Nb2Ru [P-3m1, #164] | MACE-MPA-0 (machine-learned potential) | lowest zone-center optical phonon frequency (negative if imaginary) 143.9 cm-1